DFT results

compound & symmetry & theory & density of states at the Fermi level [per eV per atom] \\
\hline
orthorhombic Co5PtAl6 & No. 65 & r2SCAN meta-GGA & 0.21 \\
monoclinic Zr2Bi & No. 12 & r2SCAN meta-GGA & 0.46 \\
Zr2CoIr2CuAl2 & P-4m2 & r2SCAN meta-GGA & 0.47 \\
Cr2Rh3 & I4/mmm & r2SCAN meta-GGA & 1.01 \\
tetragonal Sr5Fe3W2O15 & No. 87 & r2SCAN+U & 0.11 \\
hexagonal BaAlGe & No. 194 & r2SCAN meta-GGA & 0.46 \\
tetragonal Pt9GaAl2 & No. 123 & r2SCAN meta-GGA & 0.69 \\
Ca2RuPdN & P4/mmm & r2SCAN meta-GGA & 0.41 \\
orthorhombic Mg6Pd5Bi & No. 71 & r2SCAN meta-GGA & 0.29 \\
trigonal copper ditelluride (CuTe2) & No. 164 & r2SCAN+rVV10 & 0.50 \\
monoclinic ScZn5 & No. 12 & r2SCAN meta-GGA & 0.33 \\
tetragonal Ni6Cu2Ga & No. 136 & r2SCAN meta-GGA & 0.86 \\
orthorhombic Sc3CoPd & No. 69 & r2SCAN meta-GGA & 0.45 \\
Cs3LiPu2Br9 & P-3m1 & r2SCAN+U & 0.44 \\
hexagonal Nb2GeB & No. 194 & r2SCAN meta-GGA & 0.48 \\
orthorhombic Sr2SnTeSe5 & No. 36 & r2SCAN+rVV10 & 0.11 \\
tetragonal Y2HfAlN & No. 123 & r2SCAN meta-GGA & 0.67 \\
tetragonal FePt4ZnGa2 & No. 123 & r2SCAN meta-GGA & 0.27 \\
hexagonal Zr4InSiC2 & No. 187 & r2SCAN meta-GGA & 0.35 \\
CrPd6Bi & P4/mmm & r2SCAN meta-GGA & 0.77 \\
SmMn7O12 & Im-3 & r2SCAN+U & 0.15 \\
orthorhombic Y3Ga3Si2 & No. 63 & r2SCAN meta-GGA & 0.44 \\
Ba8PdAgAu2 & P2/m & r2SCAN meta-GGA & 0.79 \\
tetragonal Y2IrCu & No. 123 & r2SCAN meta-GGA & 0.58 \\
LaYSc3 & C2/m & r2SCAN meta-GGA & 1.45 \\
orthorhombic Sr2Pd3Zn5 & No. 72 & r2SCAN meta-GGA & 0.42 \\
orthorhombic ScMg6Zn6 & No. 71 & r2SCAN meta-GGA & 0.26 \\
orthorhombic CaPt5B2 & No. 71 & r2SCAN meta-GGA & 0.29 \\
trigonal Y3CBiN & No. 164 & r2SCAN meta-GGA & 0.31 \\
orthorhombic Ta2FeB2 & No. 65 & r2SCAN meta-GGA & 0.20 \\
tetragonal Cr8Rh & No. 139 & r2SCAN meta-GGA & 0.64 \\
CuSbSe & P213 & r2SCAN meta-GGA & 0.53 \\